An In atom (with a share of the trapped electrons; neighbours O at 2.16, 2.21, 2.25 and 2.45 Å; nearest metal In at 2.89 Å; 2.93 Å from the defect) at interstitial H (charge -1; as a hydroxyl; nearest metals Zn at 2.4 Å, Zn at 2.9 Å, In at 2.9 Å, Zn at 2.9 Å and In at 3.0 Å) in amorphous oxide of In and Zn in the atomic ratio 1:3 was studied in LAK on r2SCAN geometries (remark: such values missed their lab check, which had only other elements; a learned potential made the glass; it may ionize in a larger cell; metals trap two of the electrons, and in HSE06 such forms are almost never as stable as charge +1; includes a lasting rearrangement of the glass; the sign means little, as η is near 1), where its ¹¹⁵In quadrupolar coupling constant C_Q equals -146 MHz and its quadrupole asymmetry parameter η equals 0.93.